Simulation summary

formula & method & remark & reaction energy E$_{rxn}$, non-interacting separate adsorbates [eV] \\
\hline
CH$_3$NH$_2$* → CH$_2$NH$_2$* + H* on Ru(10$\bar{1}$1) & r2SCAN+rVV10//rev-vdW-DF2 & not checked against measurements & -0.54 \\